DFT results

Sn2ZrPtS8, 2D sheet by PBEsol -> mixing enthalpy ΔH_mix with respect to SnPtS4 and SnZrS4 in the same 2D structure 30.21 meV per atom